First-principles data

According to r2SCAN meta-GGA, the Ba-Mg-Al compound BaMgAl in I4/mmm has a plasma frequency of 3.00 eV, a rms Fermi velocity of 4.33 ×10⁵ m/s, a resistivity times mean free path of 25.7 ×10⁻¹⁶ Ω m², a lowest plasma frequency of 1.20 eV, a highest plasma frequency of 3.58 eV and a resistivity times mean free path along best axis of 18.2 ×10⁻¹⁶ Ω m².